Simulation summary

formula & method & remark & thermochemical threshold E_th(0 K) [eV] \\
\hline
gas-phase dissociative electron attachment e⁻ + PtMe3(NH2) → PtMe2(NH2) + CH3⁻ & B2GP-PLYP-D3(BJ)//ωB97X-D3(BJ) & not checked against measurements & 2.10 \\